the iridium zinc germanide IrZnGe (P4/nmm) was studied in the learned potential PET-MAD, at its own relaxed structure and not DFT's, where its volume in a learned potential, at its own relaxed structure equals 15.80 Å³ per atom, its formation energy in a learned potential, at its own relaxed structures equals -0.295 eV per atom and its energy above rivals in a learned potential, at its own relaxed structures equals 15 meV per atom.